## KLiPdO2 in C2/m
r²SCAN results
mean distance d<sub>avg</sub> of the 17 nearest atoms from the Li site: 3.101 Å